DFT results

γ-NOTa (under biaxial strain of -2.4% in the (001) plane) was studied in r2SCAN, where its longest distance from Ta to its first shell of neighbours equals 2.273 Å and its strain normal to the (001) plane equals 1.582 %.